First-principles data

| formula | method | remark | BDE at 0 K [eV] |
|---|---|---|---|
| the gas-phase dissociation IrCp(PF3) → Ir(PF3) + Cp | ωB97M-V//ωB97X-D3(BJ) | not checked against measurements; a ground state's spin is unsure | 3.25 |